Calculations on PbHgO$_2$ (space group Pmma) with revPBE (remark: doubtful: it relaxed to a cell whose proportions differ from the given one's by over 8%) yield a mean atomic volume of 17.0 Å^3/atom.
Calculations on LiTlF$_4$ (space group R$\bar{3}$m) with SevenNet-0 (machine-learned potential) yield a mean atomic volume of 12.8 Å^3/atom.
With MACE-MPA-0 (machine-learned potential), we obtain for ordered PbS$_{0.8}$Se$_{0.2}$ (space group R$\bar{3}$m) (+1.6% uniaxial strain along [1-100]) a mean atomic volume of 28.0 Å^3/atom.
With MACE-MPA-0 (machine-learned potential), we obtain for ordered Ta$_{0.5}$Nb$_{0.5}$WMo (space group Amm2) (+1.6% biaxial strain in the (100) plane) a mean atomic volume of 16.9 Å^3/atom.